First-principles data

TASK on r2SCAN+rVV10 geometries run on shorted FeCAP made of (111)-oriented Pca21 Hf₀.₅Zr₀.₅O₂ and Ru(0001) electrodes, 6 cation planes thick, ordered alloy, hcp Ru strained to fit the film, abrupt single-domain model, polarization counted from cubic fluorite, with Sr in place of all the outermost cations and 1 O removed for each outermost cation at its top interface, polarized toward the top interface (remark: not checked against measurements; rough, as the potential in the film isn't linear) finished: shift of the top interface's electron barrier from the stoichiometric interface's = 0.65 eV